Computed values

compound	space group	case	functional	theoretical energy band gap [eV]	experiment
tetragonal perovskite strontium hafnium oxide	-	+2.25% [100] uniaxial strain, lateral dimensions fixed	HSE06@PBE	5.69	unstrained SrHfO3 (cubic perovskite, Pm-3m): band gap = 6.1 eV
hafnium tantalum molybdenum carbide HfTaMoC₃	P-3m1	-	WC	0.00	-
alpha-dimagnesium silicate	-	uniaxial strain ε = +1.5% along [100]	r2SCAN	5.65	unstrained Mg2SiO4 (forsterite, Pnma): band gap = 8.8 eV (298 K, approximate value)
Ni-Fe compound NiFe	P4/nmm	-1% biaxial strain parallel to (110)	vdW-DF	0.00	-
ordered Sn₀.₅Ge₀.₂₅Si₀.₂₅O₂	P2	-	PBEsol	2.04	-
hafnium(IV) silicate (HfSiO₄)	F-43m	uniaxial strain ε = -2.4% along [111]	HSE06@PBE	6.38	unstrained HfSiO4 (amorphous): band gap = 6.0 eV
boron antimonide (BSb)	F-43m	-	GW (G0W0@PBE)	1.20	-
VNbO4	Cmmm	-	AM05	0.00	-
ordered GaAs₀.₅Sb₀.₅	R3m	lattice fixed to that of In₂AsSb	rSCAN	0.00	unstrained GaAs0.5Sb0.5 (alloy, F-43m): band gap = 0.81 eV
C	Fd-3m	-	LDA (VWN)	4.12	band gap = 5.47 eV (diamond II)
SrBiO₂I	Cmcm	+0.5% biaxial strain parallel to (010)	PBE	2.89	-
lead strontium iridium oxide Pb₂SrIrO₆	Fm-3m	external pressure of 12 GPa	PBE	0.00	-
hafnium(IV) sulfide (HfS₂)	-	free-standing 2D crystal	HSEsol	2.04	-
gallium aluminum sulfide GaAlS₃	Cc	+1.5% biaxial strain parallel to (001)	PBE0@PBE	4.05	-
calcium zinc oxide Ca₄ZnO₅	I4/m	-	HSE06@PBE	4.55	-
indium barium fluoride InBaF₃	Pm-3m	-	rev-vdW-DF2	0.00	-